Calculated properties

crystal  system  functional  remark  q for E_VBM ≤ E_F ≤ E_CBM in a-In₂O₃ [e]
an O vacancy with added F near the interface of amorphous HfO2 on amorphous In2O3  6.5 Å into the amorphous In2O3 from interface 1  HSE06 hybrid DFT  one site in one model; shallow levels aren't counted  1